Simulation summary

With HSE06, we obtain for a Rh_i center in diamond cubic Si (net spin 2 μB at charge +1 and 1 μB at charge 0) (remark: from an extrapolated curve; such barriers missed their lab check, and real ones can be far lower) a classical hole-capture energy barrier from the crossing of the configuration-coordinate curves, initial charge 0 of 0.03 eV.